Calculated properties

According to r²SCAN+rVV10, polar orthorhombic Hf0.5Zr0.5O2 (space group 29) with cation-site Sr at 3.12% and compensating O vacancies on 1.56% of the O sublattice ((111) thin film under -2% biaxial strain, one quasirandom Zr16Hf15SrO63 supercell) has a mean Born charge of strontium of 2.67 e, a mean Born charge of hafnium of 5.22 e, a mean Born charge of zirconium of 5.30 e and a mean Born charge of oxygen of -2.63 e.